compound, symmetry, system, theory, remark, surface formation energy [J m-2]
HfPtGe2, Pmn2_1, "(100)-oriented surface, 5.8 Å film", DFT-PBE, -, 1.28
FeSeS, Pmn21, "(100) surface, 6.9 Å film", DFT-PBE, doubtful: it includes the strain energy of another functional's geometry, 1.20
HgZnBiBr, P3m1, "(11-20)-oriented surface, 7.0 Å film", PBE+D3(BJ), doubtful: it includes the strain energy of another functional's geometry, 0.20
TaNb2N3, Cm, "(010) surface, 4.4 Å film", DFT-PBEsol, -, 3.33
VCoB2, I-4m2, "(100)-oriented surface, 7.4 Å film", DFT-PBEsol, -, 4.08
TaNb2C3, Immm, "(001) surface, 14.3 Å film", DFT-PBE, -, 3.00
D022 NbAl3, I4/mmm, "(100) surface, 7.6 Å film", DFT-PBE, doubtful: it includes the strain energy of another functional's geometry, 2.10
CSi3, R3m, "(11-20)-oriented surface, 8.3 Å film", Tersoff (force field), -, 1.15
GeSiO4, P21/c, "(001) surface, 7.1 Å film", DFT-PBE, -, 1.36
wurtzite CdSe, P6_3mc, "(10-10)-oriented surface, 11.1 Å film", MACE-MPA-0 (machine-learned potential), -, 0.24
FeSi-type CoSi, -, "(001)-oriented surface, 8.9 Å film", DFT-r2SCAN, doubtful: it includes the strain energy of another functional's geometry, 2.11
In6AsP2Sb3, P31m, "(10-10)-oriented surface, 20.1 Å film", r2SCAN+D4, doubtful: it includes the strain energy of another functional's geometry, 0.46
Ga3Al2As2Sb3, R3m, "(11-20)-oriented surface, 4.3 Å film", PET-MAD-S 1.6 (machine-learned potential), -, 0.53
IrO2, P4_2/mnm, "(100)-oriented surface, 13.5 Å film", optB86b-vdW, doubtful: it includes the strain energy of another functional's geometry, 2.36
PtCo2Si6, Immm, "(001) surface, 11.4 Å film", DFT-PBEsol, -, 2.00
BiAs, C2/m, "(100)-oriented surface, 10.8 Å film", DFT-PBE, doubtful: it includes the strain energy of another functional's geometry, 0.12